Simulation summary

O vacancy near the interface of monoclinic-phase HfO2(001) on an amorphous SiO2 layer, 2.5 Å into the monoclinic HfO2 from interface 1, total charge 0, reaction: among the atoms of the O vacancy + H2, a step that breaks Hf-H and forms Hf-H and Hf-H by r²SCAN (remark: one path at one site in one model; a more direct path may be much lower; a doubtful saddle; no saddle lies above both ends; not checked against measurements) -> TS energy referenced to the separated reactants, neutral site and gas-phase H2 0.18 eV
reaction Hf(N(CH3)2)2(NH2)* → Hf(N(CH3)2)2* + NH2* on Hf/N-terminated HfN(100) by rev-vdW-DF2 (remark: the program warned about an electronic state) -> length of the breaking Hf-N bond in the transition state 3.06 Å, magnitude of the TS imaginary frequency with the slab atoms held fixed 184 1/cm, net Bader charge of the adsorbate at the transition state -0.86 e, zero-point vibrational energy correction to the forward reaction barrier -0.05 eV
AlHCl2* on γ-TiAl(110) with Al termination by rev-vdW-DF2 -> shortest adsorbate-surface Al-Al bond length 2.59 Å, shortest Al–Ti bond length between adsorbate and surface 2.68 Å, shortest Cl–Al bond length between adsorbate and surface 2.56 Å, shortest H–Al bond length between adsorbate and surface 1.75 Å, r_max(Al–Cl), adsorbate-internal bonds 2.27 Å, adsorbate Al–H bond length 1.77 Å
calcium and hafnium co-doped GaN, hexagonal BN-like polymorph with planarity enforced, 4.17% and 4.17% of cation sites respectively, zero pressure, one Ga44Ca2Hf2N48 SQS by r2SCAN+rVV10 -> N effective coordination number 3.6, average length of bonds to N 1.962 Å
RuAl in Pm-3m by r²SCAN -> heat of formation -0.7 eV/atom [experiment: formation enthalpy = -120 kJ/mol]
Ga2O3 in the amorphous state, Ga atom (neighbours O at 1.89, 1.91, 2.05 and 2.13 Å; nearest metal Ga at 3.10 Å; 1.77 Å from the defect) with the most spin in its sphere at an O vacancy (charge +1; the missing O was bonded to 3 Ga; nearest metals Ga at 1.8 Å, Ga at 1.9 Å, Ga at 2.6 Å, Ga at 3.1 Å and Ga at 3.5 Å) by HSE06 on r2SCAN geometries (remark: a learned potential made the glass; this form is never the stable one in HSE06) -> integrated s spin density within the atom's PAW sphere 0.137 electrons, p-electron spin moment of the atom within its PAW sphere 0.091 electrons, on-site d spin population (PAW sphere) 0.006 electrons
Mo(CO)6 adsorbed on α-quartz SiO2(0001) with 9.7 geminal silanols per nm², coverage 0.70 per nm², intact by RPA@PBEsol//r2SCAN+rVV10 (remark: not checked against measurements) -> E_ads (negative for stable adsorption) -0.42 eV
amorphous ternary oxide containing gallium and zinc in a mole ratio of 5 to 1, O atom (bonded to 4 Ga; to 3 Ga without the defect; 2.92 Å from the defect) at an O vacancy (charge 0; the missing O was bonded to 3 Ga; nearest metals Ga at 1.4 Å, Ga at 1.5 Å, Ga at 2.1 Å, Ga at 3.2 Å and Ga at 3.3 Å) by r²SCAN (remark: such values missed their lab check; a learned potential made the glass) -> NQCC C_Q for ¹⁷O 3.43 MHz, electric field gradient asymmetry parameter 0.67
Ru at the Σ11 (113)[1-10] symmetric tilt grain boundary in fcc Cu, substituting for Cu, 1.18 solute atoms per nm² by LAK + Landauer transport (remark: the same calculation in r2SCAN missed its lab check on pure metals' clean boundaries; the solute hardly binds there; the solute's site lies off the boundary plane; may not be converged) -> excess specific resistance relative to the clean boundary 0.161 fΩ m², area-specific resistance 0.228 fΩ m², average electron reflection coefficient 20.5 %, Landauer conductance divided by cross-sectional area 0.8993 ×10¹⁵ S/m²
amorphous silicon nitride with 20 at.% incorporated H (SiN:H, simulated as Si44N62H26), reaction Si-H + CH3OH → Si-OCH3 + H2 of one molecule with one Si-H bond, one typical 1.47 Å bond, first coordination shell of the target Si: 1 × H at 1.47 Å and 3 × N at 1.69, 1.70, 1.71 Å, leaving H 1-fold coordinated by Si by transition-state theory on r2SCAN+rVV10 (remark: not checked against measurements; the glass is a bond-switching model; no tunnelling or back reaction) -> pre-exponential factor including the ZPE term at 900 °C (log10 of the value in s⁻¹) 11.3
aqueous cleavage of the Si-O bond of Si(OSi(OH)3)(OH)2-OSi(OH)3 (a cluster model of SiO2) by H3PO4, 3 added explicit waters, c(etchant) = 1 mol/L, along the associative path by LC-ωPBE-D3(BJ)/SMD//B3LYP-D4 (remark: this method missed its lab check) -> Gibbs free energy barrier at 25 °C (largest rise from the reactants or any preceding minimum) 60.5 kJ/mol, log10 of the Eyring rate constant per bond (s⁻¹) at 25 °C and 1 M etchant 2.2
amorphous In-Ga-Zn-O (In:Ga:Zn = 1:2:1), O atom (bonded to 3 Ga; 2.94 Å from the defect) at an O vacancy holding one H (charge -1; as H on metal; the missing O was bonded to 3 Ga; nearest metals Ga at 1.4 Å, Zn at 2.0 Å, Ga at 2.3 Å, Zn at 3.0 Å and Ga at 3.2 Å) by LAK on r2SCAN geometries (remark: such values missed their lab check; a learned potential made the glass; metals trap two of the electrons, and in HSE06 such forms are almost never as stable as charge +1) -> NQCC C_Q for ¹⁷O 5.12 MHz